Calculations on gaseous Mn(OAc)2 (name: bis(acetato)manganese) with B2GP-PLYP-D3(BJ)//ωB97X-D3(BJ) (remark: not checked against measurements; a ground state's spin is unsure) yield an adiabatic electron affinity of 0.30 eV and an anion vertical detachment energy of 1.44 eV.

With ωB97M-V//ωB97X-D3(BJ), we obtain for gaseous SiMe(SMe) (name: (methanethiolato)(methyl)silicon) (remark: not checked against measurements) an adiabatic electron affinity of 0.37 eV.

With B2GP-PLYP-D3(BJ)//ωB97X-D3(BJ), we obtain for gaseous AlHF2 (name: difluorohydridoaluminium) (remark: not checked against measurements) an adiabatic electron affinity of 0.47 eV and an anion vertical detachment energy of 1.47 eV.

With PBE0-D3(BJ)//ωB97X-D3(BJ), we obtain for gaseous GaMe2(NC4H8) (name: dimethyl(pyrrolidino)gallium) (remark: not checked against measurements; the ion is at best metastable) an adiabatic electron affinity of -0.12 eV and an anion vertical detachment energy of 0.68 eV.

Calculations on gaseous ZrCl3 (name: zirconium trichloride) with ωB97M-V//ωB97X-D3(BJ) (remark: not checked against measurements; a ground state's spin is unsure) yield an adiabatic electron affinity of 1.42 eV and an anion vertical detachment energy of 1.49 eV.

With B2GP-PLYP-D3(BJ)//ωB97X-D3(BJ), we obtain for gaseous Ta(NH2)3 (name: triamidotantalum) (remark: not checked against measurements; spin-contaminated; more diffuse functions might bind the anion more; the ion is at best metastable) an adiabatic electron affinity of -0.19 eV and an anion vertical detachment energy of -0.02 eV.

With ωB97M-V//ωB97X-D3(BJ), we obtain for gaseous SiCl2(Me-amd) (name: dichloro(N,N'-dimethylacetamidinato)silicon) (remark: not checked against measurements) an adiabatic electron affinity (the anion is rearranged) of 2.26 eV.

With ωB97M-V//ωB97X-D3(BJ), we obtain for gaseous InCl2(PMe3) (name: dichloro(trimethylphosphine)indium) (remark: not checked against measurements) an adiabatic electron affinity of 2.56 eV.

With CCSD(T)//ωB97X-D3(BJ), we obtain for gaseous SiEt3 (name: triethylsilicon) an adiabatic electron affinity of 1.05 eV.

With PBE0-D3(BJ)//ωB97X-D3(BJ), we obtain for gaseous SiFBr2I (name: dibromofluoroiodosilane) (remark: not checked against measurements) an adiabatic electron affinity of 1.42 eV and an anion vertical detachment energy of 2.83 eV.

Calculations on gaseous AlH(NEtMe2) (name: (ethyldimethylamine)hydridoaluminium) with CCSD(T)//ωB97X-D3(BJ) (remark: not checked against measurements; more diffuse functions might bind the anion more; the ion is at best metastable; a dipole-bound anion wouldn't show in this basis) yield an adiabatic electron affinity (the anion is in loosely held pieces) of -0.36 eV.

With B2GP-PLYP-D3(BJ)//ωB97X-D3(BJ), we obtain for gaseous InMe(NH2) (name: amido(methyl)indium) (remark: not checked against measurements; a structure keeps a stray imaginary mode) an adiabatic electron affinity of 1.49 eV and an anion vertical detachment energy of 1.70 eV.

Calculations on gaseous Os(OH)3 (name: trihydroxoosmium) with B2GP-PLYP-D3(BJ)//ωB97X-D3(BJ) (remark: not checked against measurements; a ground state's spin is unsure) yield an adiabatic electron affinity of 1.28 eV and an anion vertical detachment energy of 1.39 eV.

Calculations on gaseous HfEt (name: ethylhafnium) with B2GP-PLYP-D3(BJ)//ωB97X-D3(BJ) (remark: not checked against measurements; more diffuse functions might bind the anion more; the ion is at best metastable) yield an adiabatic electron affinity of 0.00 eV and an anion vertical detachment energy of 0.04 eV.

Calculations on gaseous CH3CHBr with ωB97M-V//ωB97X-D3(BJ) (remark: not checked against measurements) yield an adiabatic electron affinity of 0.73 eV.

Calculations on gaseous WHF (name: fluorohydridotungsten) with ωB97M-V//ωB97X-D3(BJ) (remark: not checked against measurements; a ground state's spin is unsure) yield an adiabatic electron affinity of 1.25 eV and an anion vertical detachment energy of 1.39 eV.